DFT results

According to r2SCAN+rVV10, the (0001) facet of rhombohedral CdHgTeSe (R3m, no. 160) (terminated by a half-occupied layer of Hg, with Se beneath and, on the other side, terminated by a half-occupied layer of Hg, with Te beneath) has a mean surface energy of 0.70 J/m² and a mean tensile surface stress averaged over directions of 1.2 N/m.
At the HSE06 hybrid DFT level, an Y$_\text{i}$ center in monoclinic potassium lithium yttrium fluoride KLiYF$_5$ (P2$_1$/c, no. 14) shows a transition level above valence band (0/-3) of 9.45 eV and a transition level below conduction band (0/-3) of 0.11 eV.
According to r2SCAN with HSE06 band edges, an In$_\text{Cd}$ center in monoclinic silver bismuth cadmium oxide Ag$_3$BiCd$_2$O$_6$ (C2/m, no. 12) (in equilibrium with the phases into which the crystal would decompose) (remark: further charges may be stable) has a formation energy with Fermi level in mid gap of 0.68 eV.
At the r2SCAN with HSE06 band edges level, a Ni$_\text{Zn}$ center in rhombohedral zinc gallium aluminum selenide Zn$_3$GaAlSe$_6$ (R3, no. 146) (in the growth that favours it most) shows a formation energy with Fermi level in mid gap of 0.43 eV.
According to r2SCAN+rVV10 with HSE06 band edges, a F$_\text{Se}$ center in hexagonal W$_3$Se$_4$S$_2$ (P$\bar{6}$m2, no. 187) (site 2g at 0 0 0.4, in the growth that favours it most) (remark: further charges may be stable; The perfect crystal gains by a distortion that a defect or a carrier set off in another calculation, so it is probably unstable at 0 K, and these numbers are for the undistorted form) has a formation energy with Fermi level in mid gap of 1.42 eV.
At the r2SCAN with HSE06 band edges level, a dysprosium dopant on a copper site in CuNb<sub>3</sub>O<sub>8</sub> (P2<sub>1</sub>/c) (remark: further charges may be stable) shows a unpaired electrons outside 4f shells (charge +2) of 0.00 and a unpaired electrons outside 4f shells (charge +1) of 1.
At the r2SCAN with HSE06 band edges level, tetragonal sodium praseodymium oxide NaPrO$_2$ (I4$_1$/amd, no. 141) shows a p type limit above valence band of 0.81 eV and a n type limit below conduction band of 0.37 eV.
At the r2SCAN+rVV10 level, a neutral C vacancy in YAlC (Cmcm) (C-rich) shows a unrelaxed formation energy of 1.84 eV.